Computed values

According to r2SCAN+rVV10//rev-vdW-DF2, the reaction Hf(CH3O)(MeCp)2(CH3)(NH2)* + H* → Hf(CH3O)(MeCp)2(NH2)* + CH4* on Hf/N-terminated HfN(100) (remark: the same calculation in rev-vdW-DF2 missed its lab check; a lower path, on which other bonds change too, may exist; further bonds break past the saddle) has an ETS − EIS, with the reactants adsorbed separately as the initial state of 2.21 eV.
At the DD-PBE0 on HSE06 geometries level, the N_O–Si_Al center in α-Al₂O₃ (R3̄c, no. 167) (charge +1, spin 1/2, about C1 symmetry, nucleus: O with 1 Si at 1.86 Å and 3 Al at 1.89 to 2.01 Å, 2.56 Å from the atom with the most spin) shows a ¹⁷O Fermi contact term of -8.58 MHz, a ¹⁷O dipolar hyperfine coupling T (A∥ = a_iso + 2T) of -5.47 MHz, an electric quadrupole interaction constant eQV_zz/h of O-17 of 2.81 MHz and a net spin within the atom's Voronoi cell of 0.029 electrons.
At the r2SCAN level, Ni_Ga at the P core of the 30° Shockley partial dislocation in GaP (F4̄3m, no. 216) (Burgers vector 1/6⟨112⟩, line along ⟨110⟩, glide plane (111), core structure: glide set, with its core atoms paired along the line, one defect per 15.4 Å of line) (remark: this method missed its lab check in Si; includes the potential of a charged line, which depends on the cell) shows an Eb to the dislocation (q = -1, Eb > 0 attractive) of 0.79 eV and an Eb to the dislocation (q = -2, Eb > 0 attractive) of 1.06 eV.
At the ωB97X-D3(BJ) level, the transition state of the gas-phase reaction Ru(C2H5)Cp(CO)2 + SiH3OH → Ru(OSiH3)Cp(CO)2 + C2H6 (singlet path, step 2 of 2; second reactant: a molecular model of a lone silanol, in its smallest model; surface modeled: silica) shows a H–C distance (bond formed in the reaction) of 1.10 Å and a hydrogen-carbon bond order from Mayer analysis for the bond that the reaction forms of 0.98.